Simulation summary

We ran HISS on a Si dangling bond (backed by three N) near the interface of Si3N4 on the polar faces of GaN (5.1 Å into the amorphous Si3N4 from interface 2, the N face, (000-1), of GaN against Si3N4, total charge +1, reaction: Si-H + H on an anion → bare Si + H2) (remark: one path at one site in one model; the H2 is bound to the site; not checked against measurements) and found that its relative IS energy (reference: neutral dangling bond alone + H2 gas + hole at E_v of GaN) is -4.38 eV, its energy of the transition state measured from the separated neutral dangling bond, H2 gas molecule and hole at the top of the GaN valence band is -2.12 eV and its final-state energy relative to the isolated neutral dangling bond, gas-phase H2 and a hole at the GaN VBM is -2.27 eV.